Task: estimate the vdW-DF-C09 result for a neutral Sn-site vacancy ($\mathrm{V_{Sn}}$) (site 1 of 2) in ordered Sn$_{0.75}$Ge$_{0.25}$O$_2$ in No. 65 (24-site supercell, all Δμ = 0 relative to the elemental phases) (remark: doubtful: it includes the strain energy of another functional's geometry).
Answer: formation energy 11.0 eV

Q: What does MACE-MPA-0 (machine-learned potential) give for a neutral N interstitial in In3NAsSb in P3m1 (24-atom cell, from the pure elements)?
A: The formation energy is 0.0 eV.